r²SCAN+rVV10 run on Bi1 Sr1 [P6₃/mmc] finished: volume-normalized absorption cross section of a small nanosphere in water (400–700 nm) = 24 μm²/μm³, volume-normalized absorption cross section of a small nanosphere in water (700–1350 nm) = 0.66 μm²/μm³
DFT (r2SCAN) run on Bi1 Pd3 [Pmma] finished: volume-normalized absorption cross section of a small nanosphere in water (400–700 nm) = 17 μm²/μm³, volume-normalized absorption cross section of a small nanosphere in water (700–1350 nm) = 4.2 μm²/μm³
DFT (r2SCAN) run on Ga1 Pt6 Y1 [P4/mmm] finished: volume-normalized absorption cross section of a small nanosphere in water (400–700 nm) = 10 μm²/μm³, volume-normalized absorption cross section of a small nanosphere in water (700–1350 nm) = 4.3 μm²/μm³
DFT (r2SCAN) run on In1 Ir1 La1 [P6̄2m] finished: volume-normalized absorption cross section of a small nanosphere in water (400–700 nm) = 15 μm²/μm³, volume-normalized absorption cross section of a small nanosphere in water (700–1350 nm) = 6.0 μm²/μm³
DFT (r2SCAN) run on Mg4 S5 Sc1 [I4/mmm] finished: volume-normalized absorption cross section of a small nanosphere in water (400–700 nm) = 3.5 μm²/μm³, volume-normalized absorption cross section of a small nanosphere in water (700–1350 nm) = 14 μm²/μm³
r²SCAN+rVV10 run on Se4 Sr1 Y3 [Cmmm] finished: volume-normalized absorption cross section of a small nanosphere in water (400–700 nm) = 38 μm²/μm³, volume-normalized absorption cross section of a small nanosphere in water (700–1350 nm) = 14 μm²/μm³
DFT (r2SCAN) run on Au3 Ba3 Ga2 [Cmcm] finished: volume-normalized absorption cross section of a small nanosphere in water (400–700 nm) = 25 μm²/μm³, volume-normalized absorption cross section of a small nanosphere in water (700–1350 nm) = 7.1 μm²/μm³
DFT (r2SCAN) run on Al1 Au1 Pt1 Ti1 [F4̄3m] finished: volume-normalized absorption cross section of a small nanosphere in water (400–700 nm) = 14 μm²/μm³, volume-normalized absorption cross section of a small nanosphere in water (700–1350 nm) = 7.0 μm²/μm³
DFT (r2SCAN) run on Co1 La2 N1 Pd1 [P4/mmm] finished: volume-normalized absorption cross section of a small nanosphere in water (400–700 nm) = 19 μm²/μm³, volume-normalized absorption cross section of a small nanosphere in water (700–1350 nm) = 6.8 μm²/μm³
DFT (r2SCAN) run on La5Al [Cmmm] finished: volume-normalized absorption cross section of a small nanosphere in water (400–700 nm) = 15 μm²/μm³, volume-normalized absorption cross section of a small nanosphere in water (700–1350 nm) = 3.0 μm²/μm³
DFT (r2SCAN) run on Bi3 Pd12 Zr1 [P4/mmm] finished: volume-normalized absorption cross section of a small nanosphere in water (400–700 nm) = 13 μm²/μm³, volume-normalized absorption cross section of a small nanosphere in water (700–1350 nm) = 4.0 μm²/μm³
DFT (r2SCAN) run on Mg2RhAu [P4/mmm] finished: volume-normalized absorption cross section of a small nanosphere in water (400–700 nm) = 21 μm²/μm³, volume-normalized absorption cross section of a small nanosphere in water (700–1350 nm) = 3.5 μm²/μm³
r²SCAN+rVV10 run on Ba2CuAu3Sb4 [P-4m2] finished: volume-normalized absorption cross section of a small nanosphere in water (400–700 nm) = 15 μm²/μm³, volume-normalized absorption cross section of a small nanosphere in water (700–1350 nm) = 8.5 μm²/μm³
DFT (r2SCAN) run on Al3 In8 Sr3 [Immm] finished: volume-normalized absorption cross section of a small nanosphere in water (400–700 nm) = 11 μm²/μm³, volume-normalized absorption cross section of a small nanosphere in water (700–1350 nm) = 3.8 μm²/μm³
DFT (r2SCAN) run on Ca3 Ir1 N3 [Cmcm] finished: volume-normalized absorption cross section of a small nanosphere in water (400–700 nm) = 6.7 μm²/μm³, volume-normalized absorption cross section of a small nanosphere in water (700–1350 nm) = 5.8 μm²/μm³
r²SCAN+rVV10 run on Ca1 Sb2 [P2₁/m] finished: volume-normalized absorption cross section of a small nanosphere in water (400–700 nm) = 14 μm²/μm³, volume-normalized absorption cross section of a small nanosphere in water (700–1350 nm) = 3.4 μm²/μm³